DFT results

At the r2SCAN level, Ir3Ni (P-6m2, hexagonal) shows an unscreened Drude ħω_p of 6.17 eV, a minimum Drude plasma frequency over polarization directions of 4.20 eV, a plasmonic FOM (−Re ε/Im ε) at 633 nm of 0.39, a solar absorptance αs (opaque) of 26 %, a T_vis of a 10 nm film of 12 % and a width of the hyperbolic frequency range of 0.00 eV.
At the r2SCAN level, Cu4Sc3Si4 (Immm, orthorhombic) shows an unscreened Drude ħω_p of 3.15 eV, a minimum Drude plasma frequency over polarization directions of 2.39 eV, a lowest plasmon energy ħω_pl of 16.75 eV, a solar absorptance αs (opaque) of 49 %, a T_vis of a 10 nm film of 21 % and a width of the hyperbolic frequency range of 0.00 eV.
According to r2SCAN, Pd7Y3As4 (C2/m, monoclinic) has an unscreened Drude ħω_p of 2.58 eV, a minimum Drude plasma frequency over polarization directions of 2.12 eV, a lowest plasmon energy ħω_pl of 14.27 eV, a solar absorptance αs (opaque) of 50 %, a T_vis of a 10 nm film of 30 % and a width of the hyperbolic frequency range of 0.00 eV.
According to r2SCAN, La2PtCu3Ge4 (P-4m2) has an unscreened Drude ħω_p of 4.26 eV, a minimum Drude plasma frequency over polarization directions of 3.51 eV, a lowest plasmon energy ħω_pl of 14.70 eV, a solar absorptance αs (opaque) of 41 %, a T_vis of a 10 nm film of 26 % and a width of the hyperbolic frequency range of 0.00 eV.
According to r2SCAN+rVV10, Au4In2Bi3 (C2/m) has an unscreened Drude ħω_p of 5.56 eV, a minimum Drude plasma frequency over polarization directions of 4.40 eV, a lowest plasmon energy ħω_pl of 10.20 eV, a plasmonic FOM (−Re ε/Im ε) at 633 nm of 0.69, a solar absorptance αs (opaque) of 26 % and a T_vis of a 10 nm film of 18 %.
At the r2SCAN level, eta-carbide Ni2Mo4C shows an unscreened Drude ħω_p of 3.67 eV, a plasmonic FOM (−Re ε/Im ε) at 633 nm of 0.04, a solar absorptance αs (opaque) of 37 %, a T_vis of a 10 nm film of 14 % and an average interband contribution to Im(ε) in the 800–2500 nm range of 51.
According to r2SCAN+rVV10, BiAuCu (P-3m1, trigonal) has an unscreened Drude ħω_p of 6.31 eV, a minimum Drude plasma frequency over polarization directions of 5.73 eV, a lowest plasmon energy ħω_pl of 10.50 eV, a plasmonic FOM (−Re ε/Im ε) at 633 nm of 0.92, a solar absorptance αs (opaque) of 27 % and a T_vis of a 10 nm film of 21 %.
At the r2SCAN level, PuUN2 (R-3m, rhombohedral) shows an unscreened Drude ħω_p of 2.37 eV, a minimum Drude plasma frequency over polarization directions of 2.17 eV, a lowest plasmon energy ħω_pl of 16.02 eV, a solar absorptance αs (opaque) of 54 %, a T_vis of a 10 nm film of 33 % and a width of the hyperbolic frequency range of 0.00 eV.